Simulation summary

1. triclinic C$_6$H$_{16}$O$_4$P$_2$ (P$\bar{1}$, triclinic), at 4 GPa: GLLB-SC computed lowest direct bandgap 6.376 eV
2. rhombohedral Ta$_3$PtS$_4$Te$_4$ (R3m, rhombohedral): MACE-MPA-0 (machine-learned potential) ΔH$_f$ -0.6 eV/atom
3. orthorhombic MnFe$_8$Pd$_3$ (Pmmm, orthorhombic): r2SCAN (remark: without LO-TO splitting) ω$_{max}$(Γ) 271 1/cm
4. trigonal In$_2$Al$_4$As$_5$P (P3m1, trigonal): SOGGA mean atomic volume 24 Å³ per atom